Calculated properties

the gas-phase dissociation CF3CH2OH⁻ (in loosely held pieces) → CF3CH2⁻ + OH, parent molecule: 2,2,2-trifluoroethanol | ωB97M-V//ωB97X-D3(BJ) (remark: not checked against measurements; the ion is at best metastable) | dissociation energy at 0 K: 2.23 eV
gas-phase reaction MoCl2(OH)⁻ → MoCl2⁻ + OH | ωB97M-V//ωB97X-D3(BJ) (remark: not checked against measurements) | dissociation energy at 0 K: 3.74 eV
gas-phase dissociation iPr-amd⁻ → CH3CHNC(CH3)NCH(CH3)2 + CH3⁻, parent molecule: the neutral radical of the N,N'-diisopropylacetamidinato ligand | ωB97M-V//ωB97X-D3(BJ) (remark: not checked against measurements) | dissociation energy at 0 K: 2.91 eV
gas-phase reaction In(O)H⁻ → InO + H⁻ | ωB97M-V//ωB97X-D3(BJ) (remark: not checked against measurements) | dissociation energy at 0 K: 2.55 eV
dissociation of rearranged InH3(C2H4)⁺ into InH2(C2H4)⁺ and H in the gas phase | ωB97M-V//ωB97X-D3(BJ) (remark: not checked against measurements) | dissociation energy at 0 K: 1.57 eV
gas-phase dissociation AlMe(SMe)⁺ → Al(SMe) + CH3⁺ | ωB97M-V//ωB97X-D3(BJ) (remark: not checked against measurements) | dissociation energy at 0 K: 4.97 eV
gas-phase dissociation SiCl3(OMe)⁻ → SiCl3⁻ + OCH3 | ωB97M-V//ωB97X-D3(BJ) (remark: not checked against measurements) | dissociation energy at 0 K: 2.32 eV
reaction OsF⁻(g) → Os(g) + F⁻(g) | ωB97M-V//ωB97X-D3(BJ) (remark: not checked against measurements; includes a large, rough spin-orbit shift) | dissociation energy at 0 K: 2.63 eV
gas-phase dissociation ZnMe2(NCMe)⁻ → ZnMe(NCMe)⁻ (as loosely held pieces) + CH3, NCMe: acetonitrile | ωB97M-V//ωB97X-D3(BJ) (remark: not checked against measurements; the ion is at best metastable; a dipole-bound anion wouldn't show in this basis) | dissociation energy at 0 K: 1.94 eV
gas-phase reaction SnHCl3⁻ → SnHCl2⁻ + Cl | ωB97M-V//ωB97X-D3(BJ) (remark: not checked against measurements) | dissociation energy at 0 K: 2.34 eV
gas-phase dissociation AlMe2(NHtBu)⁺ → AlMe2⁺ + NHtBu | ωB97M-V//ωB97X-D3(BJ) (remark: not checked against measurements) | dissociation energy at 0 K: 2.52 eV
gas-phase dissociation Si(OH)(OtBu)2⁺ → Si(OtBu)2 + OH⁺ | ωB97M-V//ωB97X-D3(BJ) (remark: not checked against measurements) | dissociation energy at 0 K: 10.66 eV
the gas-phase dissociation ZnCpEt⁻ (rearranged) → ZnCp⁻ + C2H5 | ωB97M-V//ωB97X-D3(BJ) (remark: not checked against measurements; the ion is at best metastable) | dissociation energy at 0 K: 0.80 eV
gas-phase dissociation N2H2⁺ → NH⁺ + NH, parent molecule: diazene | ωB97M-V//ωB97X-D3(BJ) (remark: not checked against measurements; a ground state's spin is unsure) | dissociation energy at 0 K: 9.16 eV
the gas-phase dissociation AlF3(py)⁺ → AlF2(py)⁺ + F, py: pyridine | ωB97M-V//ωB97X-D3(BJ) (remark: not checked against measurements) | dissociation energy at 0 K: 2.08 eV
gas-phase dissociation VCp⁺ → V⁺ + Cp | ωB97M-V//ωB97X-D3(BJ) (remark: not checked against measurements; unsure, as CCSD(T) disagrees) | dissociation energy at 0 K: 4.50 eV
the gas-phase dissociation PtOF2⁺ → PtF2 + O⁺ | ωB97M-V//ωB97X-D3(BJ) (remark: not checked against measurements) | dissociation energy at 0 K: 5.04 eV
gas-phase dissociation InMe2(NEtMe)⁻ → InMe2 + NEtMe⁻ | ωB97M-V//ωB97X-D3(BJ) (remark: not checked against measurements) | dissociation energy at 0 K: 2.42 eV
gas-phase dissociation AcOtBu⁺ → (CH3)3COC(O)CH2 + H⁺, parent molecule: tert-butyl acetate | ωB97M-V//ωB97X-D3(BJ) (remark: not checked against measurements) | dissociation energy at 0 K: 8.12 eV
the gas-phase dissociation Ir(MeCp)(cod)⁻ → Ir(cod)⁻ + MeCp, cod: 1,5-cyclooctadiene | ωB97M-V//ωB97X-D3(BJ) (remark: not checked against measurements; the ion is at best metastable) | dissociation energy at 0 K: 3.89 eV
dissociation of gas-phase SbF5⁺ into SbF4⁺ and F | ωB97M-V//ωB97X-D3(BJ) (remark: not checked against measurements) | dissociation energy at 0 K: 0.27 eV
the gas-phase dissociation InMe2(NSi2H6)⁺ → InMe(NSi2H6)⁺ + CH3 | ωB97M-V//ωB97X-D3(BJ) (remark: not checked against measurements) | dissociation energy at 0 K: 0.84 eV
the gas-phase dissociation C2HCl3⁻ → CHClCCl + Cl⁻, parent molecule: trichloroethylene | ωB97M-V//ωB97X-D3(BJ) (remark: not checked against measurements) | dissociation energy at 0 K: 0.70 eV
gas-phase dissociation InH(OEt)⁻ → In(OEt)⁻ + H | ωB97M-V//ωB97X-D3(BJ) (remark: not checked against measurements) | dissociation energy at 0 K: 2.63 eV